Computed values

Task: estimate the RPBE//rev-vdW-DF2 result for *Ru(CH2CHCH2)2 → *Ru(CH2CHCH2)(CH2CHCH) + *H over Ru(0001) (remark: this method puts whole depositions too far uphill).
Answer: reaction energy relative to isolated adsorbed species, without coadsorbate interactions -0.53 eV

Task: estimate the RPBE//r2SCAN+rVV10 result for the reaction HfCp2Cl2 → C10H9Cl2Hf* + H* (by C-H scission; HfCp2Cl2 = dichlorobis(cyclopentadienyl)hafnium) on clean (110) surface of molybdenum (simulation cell cross-section 1.12 nm²) (remark: not checked against measurements).
Answer: annealed-surface reaction energy, separated reactants to adsorbed products -1.48 eV